Calculations on theta-aluminum(III) oxide (under 4.5 GPa) with GGA-PBEsol yield a lowest optical phonon at the zone centre (negative if imaginary) of 185.0 cm⁻¹, a mean lattice thermal conductivity at 300 K of 39.82 W/(m K) and a mean lattice thermal conductivity at 300 K with a single isotope of each element of 39.89 W/(m K). Experiment gives Al2O3 (phase not stated) at ambient pressure a thermal conductivity of 0.3 W/(cm K) (300 K).
With GGA-PBEsol, we obtain for La4P3Sb (space group Cmmm) a lowest optical phonon at the zone centre (negative if imaginary) of 76.52 cm⁻¹.
Calculations on intermetallic MgLuZn (space group P-62m, No. 189) with GGA-PBEsol yield a lowest optical phonon at the zone centre (negative if imaginary) of 73.81 cm⁻¹.
Calculations on intermetallic Rh2PtIn (space group P4/mmm, No. 123) with HSE06 hybrid DFT yield a lowest optical phonon at the zone centre (negative if imaginary) of 120.2 cm⁻¹.